Within r²SCANh, InRbSe [Cmcm, orthorhombic] (uniaxial strain ∥ [010]: +2%) is found to have a calculated direct gap E<sub>g</sub>,dir of 0.551 eV.
Within DFT (r2SCAN), AlNiMnW [F-43m, cubic] is found to have a DOS within ~0.2 eV of E<sub>F</sub> of 1.061 states/eV per atom and a ⟨v<sub>F</sub>⟩ of 2.668 10⁵ m/s.
Within DFT-PBEsol, Al<sub>3</sub>BN<sub>2</sub>P<sub>2</sub> [Pm, monoclinic] is found to have a bulk modulus B of 140 GPa.
Within DFT-PBEsol, Y2PtZn [P4/mmm] (remark: without LO-TO splitting) is found to have a highest optical phonon frequency at Γ of 186 cm-1.